* monoclinic HfO2 (P21/c), interstitial Ru, charge -1, spin 1/2, about C1 symmetry: DD-PBE0 on HSE06 geometries (remark: this charge is never the stable one) total hafnium spin population -0.01 electrons, total oxygen spin population 0.17 electrons, total ruthenium spin population 0.84 electrons